Compound & Space group & System & Functional & Remark & Result \\
\hline
2×1-reconstructed silicon (001) surface passivated with hydrogen & - & neutral Sn atom on Si's site, 2.36 nm² cell & r2SCAN+rVV10 & its k-points omit Γ, so the gap may be too wide & computed gap of the thin slab with its surface states (with Sn in the top atomic layer) 1.36 eV; computed gap of the thin slab with its surface states (with Sn in the second atomic layer) 1.36 eV \\
surface decomposition of CH$_{3}$NCH$_{2}$* to CH$_{3}$NCH* + H* on the Al termination of Al$_{3}$Ta(110) & - & - & harmonic transition-state theory on rev-vdW-DF2 & this method missed its lab check on barriers & log10 k$_{fwd}$ (s⁻¹) at 200 °C 3.5; log10 k$_{fwd}$ (s⁻¹) at 300 °C 5.3; log10 k$_{fwd}$ (s⁻¹) at 400 °C 6.5; log10 of the probability of reaction per surface impingement from the gas at 300 °C -0.1 \\
low-density amorphous InGaZnO$_{4}$ (5.53 g/cm³) & - & O atom (bonded to 1 In and 2 Ga at 1.84 to 2.50 Å), defect-free, quenched sample 6 & r2SCAN meta-GGA & such values missed their lab check; a learned potential made the glass; the sign means little, as η is near 1 & ¹⁷O quadrupole coupling C_Q (eQV_zz/h) -4.93 MHz; EFG asymmetry parameter η 0.97 \\
restructured hexagonal La$_{2}$O$_{3}$(0001) surface, hydroxylated with OH groups, onto which 5.0 HF per nm² have been adsorbed & - & reaction HF(g) → HF(surface, split or whole), 1.20 nm² cell & RPBE//r2SCAN+rVV10 & not checked against measurements; a rebuilt layer, which a real surface needn't reach & mean differential reaction energy over the range from zero to this coverage -1.47 eV; coverage-averaged reaction energy, 3.3 nm⁻² → this coverage -1.43 eV \\
bare Co(0001) slab & - & O atom (in C5O5W; bonded to C; one of 3 alike) of reacted W(CO)6 (split into C5O5W (on Co) and CO (on Co)), coverage 1.19 per nm² & RPBE ΔSCF on r2SCAN+rVV10 geometries & its lab check passed, but had no case like this; other products may be lower & Fermi-referenced O 1s XPS binding energy calibrated to a single measured peak 532.06 eV \\
a Ga dangling bond (backed by three N) near the interface of SiO2 on the polar faces of GaN & - & 0.7 Å into the GaN from interface 1, the Ga face, (0001), of GaN against SiO2, total charge 0, reaction: Ga• + NH3 → Ga-NH2 + H & RPBE & one path at one site in one model; the released atom ends up bonded, not free; not checked against measurements & forward barrier height 1.29 eV; reverse barrier 0.03 eV; reaction energy 1.27 eV \\
the gas-phase reaction Al(CH3CH(CH3)O)(CH3)2 + cyclo[CH2SiH2CH2SiH2] → Al(CH2SiH2CH2SiH2OCH(CH3)2)(CH3)2 & - & second reactant: a molecular model of a carbosilane ring of two Si; surface modeled: a low-k organosilicate & transition-state theory with Eckart tunneling on r2SCAN-D4//ωB97X-D3(BJ) & not checked against measurements; another of the model's groups binds in the highest saddle, which may lie too low; overstated, as the saddle lies below the reactants & log10 rate constant (cm3 molecule-1 s-1, 100 °C, high-P limit) -16.0; log10 rate constant (cm3 molecule-1 s-1, 200 °C, high-P limit) -16.1; log10 rate constant (cm3 molecule-1 s-1, 300 °C, high-P limit) -16.1; log10 rate constant (cm3 molecule-1 s-1, 400 °C, high-P limit) -16.1 \\
TaC (tantalum carbide) & Fm$\bar{3}$m, cubic & vacancy-mediated migration of Si, on C's site, paired with a vacancy of C & RPBE on r2SCAN geometries & not checked against measurements & vacancy–solute binding energy, positive for attraction 0.12 eV \\
alpha-alumina & - & missing O atom, charge -1, spin 1/2, about C1 symmetry, nucleus: Al with 3 O at 1.92 to 2.03 Å, 2.68 Å from the atom with the most spin & PBEsol on HSE06 geometries & this charge is never the stable one; the isotropic part lacks core polarization & isotropic ²⁷Al HFCC 5.16 MHz; axial hyperfine coupling constant b of ²⁷Al with A∥ = a + 2b 25.2 MHz \\
rutile tin dioxide & P4$_{2}$/mnm, tetragonal & Sn-site Al, charge -1, no free-carrier scattering, 1e20 defects/cm³, averaged over directions & PBEsol (partly with r2SCAN force constants) + T-matrix and Boltzmann transport & the same calculation in r2SCAN missed its lab check on dopants that give free carriers; the defect's scattering is probably a little low & lattice thermal conductivity κ$_{L}$ at 300 K including only the force-constant perturbation of the defect 33.3 W m⁻¹ K⁻¹ \\
Ti(NH$_{2}$)Br* → Ti(NH$_{2}$)* + Br* on N/Ti-terminated TiN(100) & - & - & harmonic transition-state theory on RPBE//rev-vdW-DF2 & - & log10 k$_{fwd}$ (s⁻¹) at 200 °C -2.4; log10 k$_{fwd}$ (s⁻¹) at 300 °C 0.2; log10 k$_{fwd}$ (s⁻¹) at 400 °C 2.1; log10 of the reverse reaction rate per site in s⁻¹ at unit coverages and 300 °C 12.4 \\
gaseous sulfur dioxide (SO2) & - & S atom (bonded to 2 O), isolated molecule & PBEsol ΔSCF on r2SCAN+rVV10 geometries & - & S 2p3/2 XPS binding energy on the vacuum scale with single-line experimental calibration 174.53 eV; ΔE$_{B}$(S 2p3/2) relative to S bound to 2 H in H$_{2}$S(g) 4.33 eV \\
AlSb (aluminum antimonide) & - & Al-site In, neutral, 1e20 defects/cm³ & PBEsol (partly with r2SCAN force constants) + T-matrix and Boltzmann transport & the same calculation in r2SCAN missed its lab check & avg. phonon-defect scattering rate (ΔIFC only, f = 0.5 THz) 0.0032 ns⁻¹; avg. phonon-defect scattering rate (ΔIFC only, f = 1 THz) 0.10 ns⁻¹; avg. phonon-defect scattering rate (ΔIFC only, f = 1.5 THz) 6.4 ns⁻¹; avg. phonon-defect scattering rate (ΔIFC only, f = 2 THz) 14 ns⁻¹; avg. phonon-defect scattering rate (ΔIFC only, f = 3 THz) 2.9 ns⁻¹ \\
amorphous ternary oxide containing indium and gallium in a mole ratio of 3 to 1 & - & Ga atom (bonded to 4 O at 1.82 to 1.87 Å), defect-free, quenched sample 4 & LAK on r2SCAN geometries & such values missed their lab check; a learned potential made the glass & NQCC C_Q for Ga-71 9.1 MHz \\
oxidative addition Co(CO)$_{3}$(g) + CH$_{3}$CH$_{2}$I(g) → Co(C$_{2}$H$_{5}$)I(CO)$_{3}$(g) & - & - & ωB97M-V//ωB97X-D3(BJ) & this method missed its lab check on transition metals' reaction enthalpies; the path may end in a higher isomer of the product & enthalpy change of the reaction at 298 K -87.3 kJ mol⁻¹; free enthalpy of reaction Δ$_{r}$G at 100 °C and 1 bar -26.0 kJ mol⁻¹; free enthalpy of reaction Δ$_{r}$G at 200 °C and 1 bar -8.7 kJ mol⁻¹; free enthalpy of reaction Δ$_{r}$G at 300 °C and 1 bar 8.6 kJ mol⁻¹; free enthalpy of reaction Δ$_{r}$G at 400 °C and 1 bar 25.9 kJ mol⁻¹ \\
unsupported 8-cation-layer (101) slab cleaved from ferroelectric o-Hf$_{0.5}$Zr$_{0.5}$O$_{2}$ (Pca21) & - & polar axis c, Hf and Zr in alternate planes, 1×2 cell, with 1 × (OH⁻ added on the positive face and H⁺ added on the negative face) per 74 Å² cell & r2SCAN+rVV10 & not checked against measurements & bulk-referenced out-of-plane strain between cation planes 7 and 8 (labeled from the face with positive bound polarization charge) -10.5 % \\
CH$_{2}$C(CH)CH$_{2}$* on Al/Ir-terminated IrAl(110) & - & - & rev-vdW-DF2 & - & closest C(ads)–Al(surf) contact 1.98 angstrom; closest C(ads)–Ir(surf) contact 2.18 angstrom; length of the longest C-H bond within the adsorbed species 1.10 angstrom; d$_{max}$(C-C) within the adsorbate 1.48 angstrom \\
baddeleyite-type hafnium oxide & - & Li interstitial defect, charge 0, spin 1/2, about C1 symmetry, nucleus: Hf with 7 O at 2.05 to 2.23 Å, 3.3 Å from the atom with the most spin & DD-PBE0 on HSE06 geometries & hardly checked against measurements for such a metal; this charge is never the stable one; the orbital term is left out, and may be large; the isotropic part lacks core polarization & Hf-177 isotropic HFCC 17.1 MHz; ¹⁷⁷Hf anisotropic hyperfine parameter b (A∥ = a + 2b) -0.87 MHz \\
benzaldehyde adsorbed on Si0.5Ge0.5(100)-(2×1), with one H on each dimer atom & - & coverage 0.82 per nm², intact & RPBE-D3//r2SCAN+rVV10 & not checked against measurements; one random arrangement of the alloy; at best metastable, as a reacted form is lower in r2SCAN+rVV10 & adsorption energy (negative if bound) -0.36 eV \\
adsorbate-free Pt(111) & - & one impact of a neutral 4 eV Xe atom, incident at 45° from the normal, on a line that passes 0.70 Å from Pt at the top and 1.57 Å from Pt at the top, slab at 0 K & r2SCAN molecular dynamics & not checked against measurements; one trajectory, not a mean & number of substrate bonds left broken 0.00 \\
the gas-phase ion-pair formation e⁻ + BMe(OH2) → B(OH2)⁻ (as loosely held pieces) + CH3⁺ + e⁻ & - & - & PBE0-D3(BJ)//ωB97X-D3(BJ) & not checked against measurements & thermodynamic threshold (T = 0 K) 8.30 eV \\
hydroxylated wurtzite ZnO(0001), with 5.6 bridging OH per nm², after replacing 3.7 OH per nm² by Br & - & 1.08 nm² cell & HSE06//r2SCAN+rVV10 & the polar slab has an unscreened field & change in the vacuum level from the unmodified surface, with potentials aligned deep in the slab 2.49 eV \\
dissociation of adsorbed RuO(Me-amd) into adsorbed RuO and adsorbed Me-amd on Ru(10$\bar{1}$5) & - & Me-amd: N,N'-dimethylacetamidinate & optB88-vdW//rev-vdW-DF2 & this method puts whole depositions too far uphill & reaction energy for separately adsorbed reactants and products -0.38 eV \\
GaN (gallium nitride) & - & Ga-site Nb & HSE06 hybrid DFT & less sure for a partly filled d or f shell; the host's gap may be too narrow & transition level ε(+/2+) measured from the VBM 2.37 eV; transition level ε(+/2+) measured down from the CBM 0.84 eV; transition level ε(0/+) measured from the VBM 3.05 eV; transition level ε(0/+) measured down from the CBM 0.17 eV \\
reaction cyclo[C(CH3)(Si)CHCHCHCH]* → (MeCp)* + Si* on Si-terminated PtSi(011) (axes b < a < c) & - & - & harmonic transition-state theory on optB88-vdW//rev-vdW-DF2 & the same calculation in rev-vdW-DF2 missed its lab check on barriers & log10 k$_{fwd}$ (s⁻¹) at 200 °C 8.1; log10 k$_{fwd}$ (s⁻¹) at 300 °C 9.3; log10 k$_{fwd}$ (s⁻¹) at 400 °C 10.1; log10 of the reverse reaction rate per site in s⁻¹ at unit coverages and 300 °C 9.0 \\
SnF4(001) & - & reaction Sn(hfac)2* + F* + Hhfac(g) → Sn(hfac)3* + HF(g) at a top Sn atom (originally bonded to 6 F), 1.65 nm² cell & ωB97M-V//r2SCAN+rVV10 & not checked against measurements; a state may be metastable; crowded by its periodic images & ligand uptake energy (negative = exothermic) 1.03 eV \\
Ir(111) slab, initially bare, with S surface coverage of 7.9 atoms per square nanometre & - & reaction S(g) → S(surface), 0.76 nm² cell & rev-vdW-DF2//r2SCAN+rVV10 & r2SCAN+rVV10 missed its lab check & mean differential reaction energy over the range from zero to this coverage -4.86 eV \\
fcc Cu(100) under a thin melt-quenched TaN layer & - & layer of 45 atoms per nm², mean of 2 samples, 102 Å² surface cell & PBEsol + Boltzmann transport & the same calculation in r2SCAN missed its lab check; a learned potential made the layer & degree of diffuse electron scattering, 1 - p (0 when purely specular) 1.017; resistivity size-effect coefficient per surface, Δρ × t, thick-film limit 11.67 μΩ cm nm \\
formation of the HfH$_{2}$(SH)⁺/H⁻ ion pair in electron collisions with free HfH$_{3}$(SH) molecules & - & - & ωB97M-V//ωB97X-D3(BJ) & not checked against measurements & thermodynamic threshold (T = 0 K) 9.73 eV \\
bare Mo(110) slab & - & Hf atom (bonded to 3 N and 5 C) of intact adsorbed HfCp(NMe2)3, coverage 0.89 per nm² & RPBE ΔSCF on r2SCAN+rVV10 geometries & its lab check passed, but had no case like this; its calibration, in a metal, may not carry over; less sure for a transition metal in a compound & Fermi-referenced Hf 4f7/2 XPS binding energy calibrated to a single measured peak 15.65 eV \\
amorphous 4:1:1 indium-gallium-zinc oxide & - & In atom (bonded to 5 O and 1 H; to 6 O without the defect; 1.90 Å from the defect) at an O vacancy holding one H (charge +1; as H on metal; the missing O was bonded to 2 In and 1 Ga; nearest metals In at 2.0 Å, In at 2.2 Å, Ga at 2.9 Å, In at 3.3 Å and In at 3.9 Å) & HSE06 on r2SCAN geometries & such values missed their lab check, which had only other elements; a learned potential made the glass; includes a lasting rearrangement of the glass & ¹¹⁵In C_Q -163 MHz \\
gas-phase reaction MoO2Br2 + Si(CH3)(OSiH3)3 → MoO(OSi(OSiH3)3)(CH3)Br2 & - & second reactant: a molecular model of a methyl; surface modeled: a low-k organosilicate & ωB97M-V//ωB97X-D3(BJ) (ωB97X-V for some structures) & not checked against measurements; another of the model's groups binds in the highest saddle, which may lie too low & enthalpic barrier at 298 K from infinitely separated reactants along the singlet reaction path 129.8 kJ mol⁻¹ \\